## CsCaSbCl6 (space group #149)
MACE-MPA-0 (machine-learned potential) results
elastic modulus C44: 3.55 GPa
νH: 0.289
longitudinal sound speed in the polycrystalline material: 2.500 km/s
polycrystalline transverse sound velocity: 1.362 km/s
ΘD (elastic): 132.8 K